Simulation summary

[HSE06] theta-Al2O3, Mg-Mg pair (Mg_Al–Mg_Al), charge 0, spin 1, on the Al site with 6 O at a mean 1.93 Å and the Al site with 6 O at a mean 1.93 Å, about Ci symmetry, nucleus: O with 2 Al at 1.75 to 1.92 Å and 2 Mg at 2.01 to 2.06 Å, 2.83 Å from the atom with the most spin, mean of 2 alike: net p spin on the atom (in its PAW sphere) = 0.027 electrons
[HSE06] baddeleyite-type HfO2, Sn-Ti pair (Sn_Hf–Ti_Hf), charge +1, spin 1/2, about C1 symmetry, nucleus: O with 1 Ti at 1.89 Å and 2 Hf at 2.16 to 2.21 Å, 2.58 Å from the atom with the most spin: net p spin on the atom (in its PAW sphere) = 0.081 electrons